DFT results

Calculations on an I-for-Se substitution (ISe) (site 4 of 7) in NbW3Se7Te (space group P3m1, trigonal) (1 out of 21) with sX-LDA yield an average DOS within approximately ±0.4 eV of the Fermi level of 0.201 states/eV per atom.
Calculations on Ta5Nb3C4 (space group Cm) with optB86b-vdW yield an average DOS within approximately ±0.4 eV of the Fermi level of 0.359 states/eV per atom.
Calculations on a Ti-for-Pt substitution (TiPt) in CoPt3 (space group Pm-3m, cubic) (1 out of 24) with rMS-RPBEl (remark: doubtful: the cells may be in different spin or electronic states, so their differences needn't come from the stated change) yield an average DOS within approximately ±0.4 eV of the Fermi level of 0.829 states/eV per atom, a spin polarization near the Fermi level of -27.17 %, a net spin magnetization integrated over the cell of 20.9 Bohr magnetons and a largest local spin magnetic moment μ_spin of 2.204 Bohr magnetons.
Calculations on a neutral Pd monovacancy (VPd) (site 6 of 7) in PtPd14Bi (space group Amm2, orthorhombic) (32-atom host supercell) with r2SCAN+SOC yield an average DOS within approximately ±0.4 eV of the Fermi level of 1.410 states/eV per atom.